intermetallic PdCu2Zn2 [R-3m, #166]
functional: DFT-PBEsol
reflectance at 589 nm: 73.97 %
refractive index at 589 nm: 1.094
extinction coefficient at 589 nm: 3.525
refractive index at 193 nm: 1.297
extinction coefficient at 193 nm: 1.599

TlAlPAs [I4_1md, #109]
functional: PBEsol+D3
reflectance at 589 nm: 57.56 %
refractive index at 589 nm: 3.673
extinction coefficient at 589 nm: 3.575
refractive index at 193 nm: 1.043
extinction coefficient at 193 nm: 2.548

intermetallic NbRuMo6 [P4/mmm, #123]
functional: MS-B86bl
reflectance at 589 nm: 64.39 %
refractive index at 589 nm: 3.979
extinction coefficient at 589 nm: 4.461
refractive index at 193 nm: 0.913
extinction coefficient at 193 nm: 3.255

CrB-type NbB [Cmcm, #63], +1% equibiaxial strain in (010)
functional: DFT (r2SCAN)
reflectance at 589 nm: 53.08 %
refractive index at 589 nm: 3.162
extinction coefficient at 589 nm: 3.103
refractive index at 193 nm: 1.924
extinction coefficient at 193 nm: 2.213

intermetallic TaAg [Pm-3m, #221], cell parameters taken from TaRu
functional: OFR2
reflectance at 589 nm: 59.67 %
refractive index at 589 nm: 2.271
extinction coefficient at 589 nm: 3.439
refractive index at 193 nm: 2.423
extinction coefficient at 193 nm: 2.307

lead tin zinc sulfide Pb2SnZnS4 [P4/mmm, #123]
functional: DFT-PBEsol
reflectance at 589 nm: 52.39 %
refractive index at 589 nm: 5.073
extinction coefficient at 589 nm: 2.396
refractive index at 193 nm: 1.123
extinction coefficient at 193 nm: 1.765

iron arsenide FeAs [I4_1md, #109]
functional: DFT-PBEsol
reflectance at 589 nm: 47.64 %
refractive index at 589 nm: 2.627
refractive index at 193 nm: 1.324
extinction coefficient at 193 nm: 2.717

intermetallic Cu5Al2 [I4/mmm, #139], P = 2.5 GPa
functional: DFT-PBEsol
reflectance at 589 nm: 65.41 %
refractive index at 589 nm: 1.369
extinction coefficient at 589 nm: 3.196
refractive index at 193 nm: 1.260
extinction coefficient at 193 nm: 1.946